| compound | symmetry | case | method | remark | result |
|---|---|---|---|---|---|
| LiIO3 | P3, No. 143 | neutral I vacancy, 30-atom host supercell | PBEsol | - | M_tot per cell 0.999 Bohr magnetons; maximum local spin moment 0.081 Bohr magnetons |
| Sc3In7 | P-1 | Zr substituting for Sc (next to 10 In and 2 Sc), 1 in 9 | PET-MAD-S 1.6 (machine-learned potential) | - | ΔE_sub 0.18 eV |
| ZrTiB4 | P6/mmm | (11-20) surface, 6.2 Å film | HSE06 | doubtful: it includes the strain energy of another functional's geometry | surface formation energy 3.97 J/m^2 |
| Na2Li3SbO5 | Cm, No. 8 | - | HSE06 | - | average nearest-neighbor distance around Li (CN = 4) 2.101 Å; average nearest-neighbor distance around Na (CN = 4) 2.197 Å |